Calculated properties

r²SCAN+rVV10 gives CsNb3Bi2Sb3 [P63/mmc] a signed distance to the hull of all other phases (positive above) of 43 meV per atom and a density of states at the Fermi level of 0.51 per eV per atom. VASP (HSE06 on PBE+U geometries) predicts that Sr in GaN has a defect energy level relative to the valence band maximum of 1.078 eV, a h⁺ capture barrier of 0.207 eV, a log₁₀ of the hole capture rate constant of -7.83 cm³/s and a radiative electron capture coefficient of 0.0958 10⁻¹³ cm³/s.